Calculated properties

A surface Zr atom (bonded to 6 O; 1.8 Å below the adsorbate-free surface's top heavy atom) beside intact adsorbed Ta(NMe2)5 on hydroxylated (-111) face of monoclinic-phase ZrO2 bearing 4.5 bridging OH groups per square nanometer (coverage 0.75 per nm²) was studied in r2SCAN ΔSCF on r2SCAN+rVV10 geometries (remark: its lab check passed, but had no case like this; at best metastable, as a reacted form is lower; a bond of the surface opens; less sure for a transition metal in a compound), where its Zr 3d5/2 BE shift from the substrate line (initial-state part only) equals 0.04 eV.